Formula  Space group  Case  Theory  net magnetization [μ_B/atom]
GdSeO3Cl  Pnma  (010) surface, 10.5 Å film  GGA-PBEsol  1.2